DFT results

Ca2Li2SeTeF2 in P4mm; HSE06 (remark: without LO-TO splitting); highest phonon wavenumber at q = 0 (without LO–TO splitting): 434 1/cm
As4Ca5Sr3 in C2, monoclinic, shear strain of +1.12% between the [010] and [001] directions; MACE-MPA-0+D3(BJ) (machine-learned potential) (remark: without LO-TO splitting); highest phonon wavenumber at q = 0 (without LO–TO splitting): 205 1/cm
AgZn2Zr in Amm2, orthorhombic; PBEsol (remark: without LO-TO splitting); highest phonon wavenumber at q = 0 (without LO–TO splitting): 235 1/cm
Nb3Zr4 in I4/mmm, tetragonal, cell parameters taken from Ta4Nb3; PET-OMat-S (machine-learned potential) (remark: without LO-TO splitting); highest phonon wavenumber at q = 0 (without LO–TO splitting): 208 1/cm
CaO2Sr in P4/mmm, tetragonal, cell parameters taken from CaCdO2; PBEsol (remark: without LO-TO splitting); highest phonon wavenumber at q = 0 (without LO–TO splitting): 467 1/cm
rock-salt CHf in Fm-3m, cubic; r2SCAN (remark: without LO-TO splitting); highest phonon wavenumber at q = 0 (without LO–TO splitting): 421 1/cm
MoN2Zn in P6_3/mmc, hexagonal; HSE06 (remark: without LO-TO splitting); highest phonon wavenumber at q = 0 (without LO–TO splitting): 777 1/cm
Na2AcLuS4 in P2/m; r2SCAN (remark: without LO-TO splitting); highest phonon wavenumber at q = 0 (without LO–TO splitting): 282 1/cm
CuS3Sn in R-3, rhombohedral; rVV10 (remark: without LO-TO splitting); highest phonon wavenumber at q = 0 (without LO–TO splitting): 322 1/cm
C2HfTi3 in Pm, monoclinic; PBEsol (remark: without LO-TO splitting); highest phonon wavenumber at q = 0 (without LO–TO splitting): 659 1/cm
MnP-type SV, under biaxial strain of -0.5% in the (001) plane; r2SCAN (remark: without LO-TO splitting); highest phonon wavenumber at q = 0 (without LO–TO splitting): 408 1/cm
CdHg3Se2Te2 in R3m, rhombohedral, cell parameters taken from Hg3ZnSe2Te2; PBEsol (remark: without LO-TO splitting); highest phonon wavenumber at q = 0 (without LO–TO splitting): 179 1/cm